Computed values

PBEsol (partly with r2SCAN force constants) + T-matrix and Boltzmann transport gives P on O's site in alpha-Al2O3 (R-3c) (neutral, 1 unpaired electron, 1e20 defects/cm³, averaged over directions) (remark: the same calculation in r2SCAN missed its lab check; leaves out scattering by the defect's spin or reorientation) a lattice thermal conductivity at 200 K of 44.9 W/(m K), a lattice thermal conductivity at 400 K of 20.4 W/(m K) and a lattice thermal conductivity at 600 K of 13.9 W/(m K).
PBEsol (partly with r2SCAN force constants) + T-matrix and Boltzmann transport predicts that a nickel interstitial defect (Ni_i) in w-AlN (isotropic average, with 1e20 neutral defects per cm³) (remark: the same calculation in r2SCAN missed its lab check) has a lattice thermal conductivity at 200 K of 198 W/(m K), a lattice thermal conductivity at 400 K of 108 W/(m K) and a lattice thermal conductivity at 600 K of 76.5 W/(m K).
r2SCAN + T-matrix and Boltzmann transport predicts that titanium at the zinc position (Ti_Zn) in rhombohedral ZnInGaO4 (R3m, no. 160) (ordered structure, charge state +2, phonon-carrier scattering neglected, defect concentration 1×10²⁰ cm⁻³, directionally averaged) (remark: this method missed its lab check on dopants that give free carriers; the defect's scattering is probably a little low; the real, disordered material conducts heat much less well) has a lattice thermal conductivity at 200 K of 35.2 W/(m K), a lattice thermal conductivity at 400 K of 15.5 W/(m K) and a lattice thermal conductivity at 600 K of 10.1 W/(m K).
HSE06 (partly with r2SCAN force constants) + T-matrix and Boltzmann transport predicts that Mn on C's site in C (Fd-3m) (charge +1, 2 unpaired electrons, no free-carrier scattering, 1e20 defects/cm³) (remark: the same calculation in r2SCAN missed its lab check on dopants that give free carriers; leaves out scattering by the defect's spin or reorientation; from a small supercell, whose images affect the defect strongly) has a lattice thermal conductivity at 200 K of 1030 W/(m K), a lattice thermal conductivity at 400 K of 548 W/(m K) and a lattice thermal conductivity at 600 K of 472 W/(m K).
PBEsol (partly with r2SCAN force constants) + T-matrix and Boltzmann transport predicts that scandium at the carbon position (Sc_C) in 3C-SiC (F-43m, no. 216) (charge state +1, off-site Sc (interstitial–vacancy-like), free-carrier scattering neglected, defect concentration 1×10²⁰ cm⁻³) (remark: the same calculation in r2SCAN missed its lab check on dopants that give free carriers; the defect's scattering is probably a little low; may not be converged in the phonon mesh; from a small supercell, whose images affect the defect strongly) has a lattice thermal conductivity at 200 K of 255 W/(m K), a lattice thermal conductivity at 400 K of 136 W/(m K) and a lattice thermal conductivity at 600 K of 97.7 W/(m K).
HSE06 (partly with r2SCAN force constants) + T-matrix and Boltzmann transport predicts that Co on B's site in cubic BAs (F-43m) (charge -1, 3 unpaired electrons, no free-carrier scattering, 1e20 defects/cm³) (remark: the same calculation in r2SCAN missed its lab check on dopants that give free carriers; leaves out scattering by the defect's spin or reorientation; from a small supercell, whose images affect the defect strongly) has a lattice thermal conductivity at 200 K of 213 W/(m K), a lattice thermal conductivity at 400 K of 133 W/(m K) and a lattice thermal conductivity at 600 K of 105 W/(m K).
r2SCAN + T-matrix and Boltzmann transport predicts that boron at the silicon position (B_Si) in zinc-blende Ge0.5Si0.5 (modeled as ordered, q = -1 defects at 1E20/cm³, no phonon scattering by electrons or holes) (remark: this method missed its lab check on dopants that give free carriers; the real, disordered material conducts heat much less well) has a lattice thermal conductivity at 200 K of 151 W/(m K), a lattice thermal conductivity at 400 K of 77.7 W/(m K) and a lattice thermal conductivity at 600 K of 52.4 W/(m K).
r2SCAN + T-matrix and Boltzmann transport gives hafnium at the aluminum position (Hf_Al) in zinc-blende AlAs (F-43m, no. 216) (1E20 defects/cc, defect charge +1, free-carrier scattering off) (remark: this method missed its lab check on dopants that give free carriers; the defect's scattering is probably a little low) a lattice thermal conductivity at 200 K of 36.9 W/(m K), a lattice thermal conductivity at 400 K of 23.1 W/(m K) and a lattice thermal conductivity at 600 K of 17.3 W/(m K).